First-principles data

AlZr2 [I4/mcm] (+3% uniaxial strain along [100]) was studied in DFT-r2SCAN, where its density of states within about 0.2 eV of the Fermi level equals 1.084 states/eV per atom, its energy relative to the unstrained cell equals 5.077 meV/atom and its uniaxial stress, positive in tension equals 2.743 GPa.
InY2Zn [Fm-3m] (+1% biaxial strain in the (110) plane) was studied in DFT-HSE06, where its density of states within about 0.2 eV of the Fermi level equals 0.527 states/eV per atom, its mean Fermi velocity equals 4.629 10⁵ m/s, its energy relative to the unstrained cell equals 1.940 meV/atom and its mean in-plane stress, positive in tension equals 1.275 GPa.
Ag3Si [Pmm2] was studied in mBEEF, where its density of states within about 0.2 eV of the Fermi level equals 0.281 states/eV per atom and its mean Fermi velocity equals 9.677 10⁵ m/s.
Cr3SiW2 [Amm2] was studied in optB88-vdW, where its density of states within about 0.2 eV of the Fermi level equals 0.701 states/eV per atom.